First-principles data

Within PBEsol+D3(BJ), the (11-20) surface of NaLiBe2P2 (P-3m1) (7.3 Å film) is found to have an ionization energy of 4.64 eV.
the wolframite NiO4W(110) surface (10.6 Å thick film) was studied in DFT (PBEsol) (remark: not the ground state), where its ionization energy equals 7.15 eV.
A free-standing 2D crystal of Ga3InSSe3 (Pm, No. 6) (2-layer-thick film) was studied in HSE06+D3 (remark: doubtful), where its ionization energy equals 6.01 eV.
Within rev-vdW-DF2, a free-standing 2D crystal of ordered In0.75Ga0.25Se (Pm, No. 6) (layer number N = 1) (remark: doubtful) is found to have an ionization energy of 6.18 eV.
Within PBE0@PBE, a sheet of Bi2Sb2STe5 (Cm) (1 layer) is found to have an ionization energy of 5.61 eV.
A free-standing 2D crystal of 1T-CaI2 (2-layer-thick film) was studied in DFT (LDA), where its ionization energy equals 6.89 eV.
Within DFT (r2SCAN), the AgC2Rb(110) surface (P4/mmm, No. 123) (9.5 Å thick film) is found to have an ionization energy of 5.04 eV.
Within hybrid DFT (HSE06), the ordered GaP0.5As0.5(010) surface (P2_1/m, No. 11) (9.8 Å thick film) is found to have an ionization energy of 5.34 eV.
The (100) surface of K2PdS2 (Pbam) (6.8 Å film) was studied in DFT (PBEsol), where its ionization energy equals 2.65 eV.
Within SCAN, the Al2GeTe(110) surface (I-42d, No. 122) (19.0 Å thick film) is found to have an ionization energy of 5.00 eV.
Within r2SCAN+D3(BJ)-ATM, the Ca2O6OsSc(010) surface (P2_1/c, No. 14) (8.4 Å thick film) (remark: not the ground state) is found to have an ionization energy of 4.81 eV.
A slab cut parallel to the (100) plane of Ca4GeS5 (thickness ≈ 9 Å, indices referred to the ordered cell, Zn substituted for the outermost Ca) was studied in HSEsol, where its ionization energy equals 5.84 eV.
A free-standing 2D crystal of CaS5Sn2 (Pmmn, No. 59) (2-layer-thick film) was studied in N12, where its ionization energy equals 6.16 eV.
Within hybrid DFT (HSE06), the AlIn4P2Sb3(010) surface (Cm, No. 8) (6.5 Å thick film) is found to have an ionization energy of 5.25 eV.
The As_{S} defect in a sheet of ordered GaSe0.5S0.5 (1/8 substitution) was studied in MS-B86bl, where its ionization energy equals 5.57 eV.
Within hybrid DFT (HSE06), the Al_{B} defect in a sheet of AgBSe2 (1/8 substitution) (remark: doubtful) is found to have an ionization energy of 6.09 eV.
the AgAlSe2(11-20) surface (P3m1, No. 156) (7.4 Å thick film) was studied in DFT (PBEsol), where its ionization energy equals 5.72 eV.
the IrSiTe(100) surface (P2_1/c, No. 14) (5.8 Å thick film) was studied in hybrid DFT (HSE06), where its ionization energy equals 5.68 eV.
A free-standing 2D crystal of Cd2Cl6Mg (C2/m, No. 12) (2-layer-thick film) was studied in TASK, where its ionization energy equals 8.56 eV.
Within DFT (r2SCAN), the AlAsGaP(11-20) surface (P3m1, No. 156) (3.9 Å thick film) is found to have an ionization energy of 5.94 eV.
The (100) surface of SrBe2N2 (I4/mcm) (8.4 Å film) was studied in HSE12, where its ionization energy equals 5.23 eV.
The (100) surface of Hg3SeTe2 (I-4m2) (9.1 Å film) was studied in HSE03, where its ionization energy equals 5.30 eV.
Within HSEsol+SOC, the ordered In0.4Ga0.6P(100) surface (I-4m2, No. 119) (5.9 Å thick film) is found to have an ionization energy of 5.63 eV.
the F6KMnV(11-20) surface (P312, No. 149) (8.2 Å thick film) was studied in DFT (r2SCAN), where its ionization energy equals 5.24 eV.